With r2SCAN+rVV10, we obtain for Cu/Cu(111), single adatom at a B-type step with alternating Cu and Ru edge atoms (remark: this method missed its lab check on metal adatoms; the added element's arrangement is assumed) an atomic adsorption energy at the ascending step edge, relative to the free atom (negative if bound) of -3.971 eV.